initially bare Au(100), after adsorbing 0.7 S per nm², 1.34 nm² cell / r²SCAN+rVV10 (remark: from a provisional projection) / mean S-Au ICOHP (added S bonded to 4 Au): -1.74 eV / mean S-Au bond order ICOBI (added S bonded to 4 Au): 0.29